Computed values

Crystal  Method  Remark  Volumetric mass density [g/cm^3]  Elastic modulus [GPa]  Average cation coordination number  Average bond length [Å]  ΔE_f [eV/atom]
amorphous Si57Y17Al14Ti12 oxide  r2SCAN+rVV10  a learned potential made the glass  3.032  78.8  4.53  1.840  -3.18